Calculated properties

LDA gives Sc3V3Tl2C2 (P-4m2) (-1% biaxial strain in the (110) plane) a total magnetic moment per atom of 0.26 Bohr magnetons per atom. r²SCAN+rVV10 predicts that MgCdCu2O4 (Pm) has a total magnetic moment per atom of 0.25 Bohr magnetons per atom. GGA-PBEsol predicts that Ca2HfRuO6 (I4/m) (on the lattice of Sr2HfRuO6) has a total magnetic moment per atom of 0.20 Bohr magnetons per atom. GGA-PBE predicts that orthorhombic ZrVP (Pnma, #62) has a total magnetic moment per atom of 0.00 Bohr magnetons per atom. r²SCAN predicts that Fe6Co6PtNi (P4mm) (+1% biaxial strain in the (100) plane) has a total magnetic moment per atom of 2.15 Bohr magnetons per atom. vdW-DF-cx predicts that hexagonal MoVS₄ (P6̄m2, #187) (at 1.5 GPa) has a total magnetic moment per atom of 0.12 Bohr magnetons per atom. GGA-PBEsol predicts that a two-dimensional crystal of vanadium disulfide (VS₂) (+1.5% uniaxial strain in its plane, at right angles to a shortest lattice vector) has a total magnetic moment per atom of 0.29 Bohr magnetons per atom. GGA-PBEsol gives MnZn3SeTe3 (Amm2) (at 2 GPa) a total magnetic moment per atom of 0.62 Bohr magnetons per atom. GGA-PBE predicts that trigonal ordered MnSe₀.₅Te₀.₅ (P3m1, #156) (remark: not the ground state) has a total magnetic moment per atom of 2.49 Bohr magnetons per atom. GGA-PBE predicts that a sheet of VBr3 (+0.5% biaxial strain in its plane) has a total magnetic moment per atom of 0.50 Bohr magnetons per atom. PW91 predicts that rutile VO2 (P42/mnm) has a total magnetic moment per atom of 0.32 Bohr magnetons per atom. AM05 predicts that V3O4 (Fd-3m) (+1.2% biaxial strain in the (001) plane) has a total magnetic moment per atom of 0.94 Bohr magnetons per atom.